With HISS+SOC, we obtain for the (101) surface of Sc3Ir2Sn [P4/mmm] (9.0 Å film) a density of states within about 0.2 eV of the Fermi level of 0.321 states/eV per atom.
Calculations on a neutral H-site vacancy (V_H) in ClCuH₃N [I2₁3, #199] (pure-element reservoirs, 48-atom supercell) with PET-OMat-S (machine-learned potential) yield a formation energy of 1.67 eV.
Calculations on B₄OsPu [Cmmm, #65] with DFT (r2SCAN) (remark: not the ground state) yield a density of states within about 0.4 eV of the Fermi level of 0.394 states/eV per atom, a spin polarisation near the Fermi level of 50.72 % and a largest spin moment on one atom of 4.676 μB.
Calculations on Ge₂O₇Sb₂ [C2/m, #12] with hybrid DFT (HSE06) yield a mean distance from Sb to its 6 nearest neighbours of 2.299 Å.
With hybrid DFT (HSE06), we obtain for S₄Se₄Sn₃Ti [C2, #5] a computed widest gap near the Fermi level of 0.857 eV and a computed gap between filled and empty levels of 0.857 eV.
Calculations on a neutral vanadium-site vacancy (v_V) in V₃WZr₂ [R3̄m, #166] (pure-element reservoirs, 24-atom supercell) with hybrid DFT (HSE06) (remark: doubtful: it includes the strain energy of another functional's geometry) yield a formation energy of 2.60 eV.
With DFT (PBEsol), we obtain for GePd₄Pt₄Si₃ [I4mm, #107] a density of 12.59 g/cm³, a mean distance to the nearest neighbour of 2.359 Å, a lattice constant a of 5.364 Å, a lattice constant c of 12.50 Å, a mean distance from Ge to its 9 nearest neighbours of 2.621 Å and a mean distance from Si to its 9 nearest neighbours of 2.587 Å.
With DFT (r2SCAN), we obtain for a (100)-oriented film of Ni₅Rh₄ (approx. thickness: 8 Å, orientation: {110} (parent cubic basis), substitution: Pt for outermost Ni) a density of states within about 0.2 eV of the Fermi level of 1.095 states/eV per atom, a spin polarisation near the Fermi level of -42.23 % and a largest spin moment on one atom of 1.176 μB.
Calculations on Si incorporated on the P sublattice (Si_P) (site 2 of 3) in Al₇AsP₃Sb₃ [R3m, #160] (1 of 9 replaced) with DFT (r2SCAN) yield a substitution energy of 2.01 eV.
Calculations on the (100) surface of LaCuS2 [Pnma] (21.5 Å film) with hybrid DFT (HSE06) yield a surface energy of 0.49 J/m².
Calculations on Hf₂MoSi₂ [P4/mbm, #127] with DFT (r2SCAN) yield a bulk modulus of 183 GPa.
With DFT (PBEsol), we obtain for a neutral N interstitial defect (Nᵢ) in CaGe₂NiRu [I4̄m2, #119] (pure-element reservoirs, 25-atom supercell) a formation energy of 0.65 eV.
With DFT (PBEsol), we obtain for a (101̄0)-oriented film of GaMn₃ (ca. 9 Å thick) (remark: not the ground state; doubtful: the cells may be in different spin or electronic states, so their differences needn't come from the stated change) a density of states within about 0.2 eV of the Fermi level of 1.108 states/eV per atom, a spin polarisation near the Fermi level of -1.06 % and a largest spin moment on one atom of 2.505 μB.
Calculations on an ultrathin sheet of SSe₇Sn₃V [Pm, #6] (2-layer) with HSE06+D3(BJ) yield a computed band gap of 0.45 eV.
Calculations on the (11-20) surface of NaFeH3 [P63/mmc] (5.0 Å film) with DFT (PBEsol) yield a distance between the film's outermost nuclei of 4.242 Å and a shortest distance between two atoms of 1.672 Å.
With HISS, we obtain for the (111) surface plane of NNi₈ [Fm3̄m, #225] (12.3-Å-thick slab) a largest spin moment on one atom of 0.964 μB.
With hybrid DFT (HSE06), we obtain for Fe5Ir6Ga [C2/m] (remark: not the ground state) a magnetic moment of 1.75 μB per atom.
With DFT (r2SCAN), we obtain for Mn substituting for Cr (site 1 of 2) in MoCrC2 [P-3m1] (1 in 8) a lattice constant a of 5.660 Å, a lattice constant c of 5.444 Å, a mean distance from the doped site to its 6 nearest neighbours of 2.081 Å and a change in volume per atom of -0.301 %.
Calculations on the (010) surface of AgZnGaSe3 [Cm] (6.0 Å film) with DFT (PBEsol) yield an ionization energy of 5.58 eV.
With DFT (r2SCAN), we obtain for BiS₄Sr₃ [I4/mmm, #139] a lattice constant a of 6.066 Å, a lattice constant c of 11.87 Å, a density of 4.563 g/cm³, a mean distance to the nearest neighbour of 2.956 Å and a shortest distance between two atoms of 2.921 Å.
Calculations on GaMg [P6̄m2, #187] with r2SCAN+SOC yield a formation energy of -0.06 eV per atom. In the lab, GaMg (I41/a) shows a formation enthalpy of -21.07 kJ/mol, or -0.1092 eV/atom (derived from measured fusion and liquid mixing enthalpies, fusion and mixing calorimetry).
With PBEsol+DMFT, we obtain for GaMo₂W [P4₂/mmc, #131] a computed band gap of 0.00 eV.
With DFT (r2SCAN), we obtain for Sc3InHf2N6 [Pm] a density of states within about 0.4 eV of the Fermi level of 0.182 states/eV per atom.
Calculations on AsBiLi₂Mg₂ [P4̄m2, #115] with DFT (PBEsol) yield a computed widest gap near the Fermi level of 0.483 eV and a computed gap between filled and empty levels of 0.483 eV.